the gas-phase dissociative ionization e⁻ + SiMe2(OEt)2 → SiMe2(OEt)⁺ + OEt + 2 e⁻ | r²SCAN-D4//ωB97X-D3(BJ) (remark: not checked against measurements; a structure keeps a stray imaginary mode) | 0 K thermochemical limit for the reaction: 10.80 eV
the gas-phase dissociation ReOF → ReO + F | ωB97M-V//ωB97X-D3(BJ) (remark: not checked against measurements; a ground state's spin is unsure; lacks the spin-orbit correction) | dissociation energy at 0 K: 5.90 eV
substitutional nitrogen impurity (N_O) in an amorphous oxide of In and Zn in the atomic ratio 1:5, mean over sites, Fermi level at the conduction band minimum, against ½N2 and ½O2 | DD-PBE0 (remark: a learned potential made the glass; not checked against measurements, and a related check on crystals missed) | formation energy at charge +1: 5.58 eV | formation energy at charge -1: 3.76 eV
Si–H bond-breaking reaction of the model silicon cluster Si(SiH3)3-H with NH2O⁻ in water, extra explicit waters: 3, etchant: 1 M, mechanism: associative | ωB97M-V/SMD//B3LYP-D4 (remark: this method missed its lab check) | gas-phase electronic contribution to the activation free energy at 25 °C: -14.4 kJ/mol | continuum solvation contribution to the Gibbs energy of activation at 25 °C: 38.6 kJ/mol | ZPE correction to the activation free energy at 25 °C: -0.8 kJ/mol | ΔH_therm contribution to ΔG‡(25 °C): 0.8 kJ/mol | -TΔS term in the Gibbs free energy barrier at 25 °C: 51.9 kJ/mol
C dangling bond (backed by three Si, a C adatom over a second-layer C) near the interface of SiO2 on the polar faces of 4H-SiC (model 2), 0.4 Å into the amorphous SiO2 from interface 1, the Si face (0001) of 4H-SiC against SiO2 | DFT-HSE06 (remark: one site in one model) | net magnetic moment (spin only) in charge state +1: 0.00 μ_B | shortest bond distance from the C atom, to a neighboring C, charge state +1: 1.685 Å | partial charge of the carbon atom from intrinsic atomic orbitals, charge state +1: -0.63 e
gaseous (3-aminopropyl)triethoxysilane (APTES), C atom (bonded to 3 H and C; one of 3 alike), isolated gas-phase molecule | RPBE ΔSCF on r²SCAN+rVV10 geometries | C 1s binding energy (referenced to the vacuum level, calibrated to one measured line): 290.24 eV | C 1s chemical shift referenced to the carbon atom bonded to 4 H in the free CH4 molecule: -0.60 eV
H2Se adsorbed on Si(100)-(2×1), with one OH and one H on each dimer, and every OH on the same side of the row, coverage 0.85 per nm², intact | r²SCAN+rVV10 | shortest hydrogen bond donated by surface O-H groups, H···Se distance: 2.41 Å | largest change in Se–H bond distance upon adsorption: 0.014 Å
pair of neutral O and Pb atoms in vacuum, zero of energy at infinitely separated atoms, lowest electronic state obtained | scalar-relativistic Hartree-Fock (remark: not checked against measurements) | pair interaction energy at an interatomic distance of 0.2 Å: 10302.1 eV | pair interaction energy at an interatomic distance of 0.25 Å: 6412.7 eV | pair interaction energy at an interatomic distance of 0.3 Å: 4149.3 eV | pair interaction energy at an interatomic distance of 0.35 Å: 2801.8 eV | pair interaction energy at an interatomic distance of 0.4 Å: 1968.2 eV | pair interaction energy at an interatomic distance of 0.45 Å: 1422.1 eV